First-principles data

* amorphous Si5C58H37 (at.%, mass density 2.459 g cm⁻³): r2SCAN+rVV10 (remark: a learned potential made the glass; the glass is under strong stress) p 19.3 GPa
* amorphous B28C65H7 (at.%, mass density 3.063 g cm⁻³): r2SCAN+rVV10 (remark: a learned potential made the glass; the glass is under strong stress) p 29.6 GPa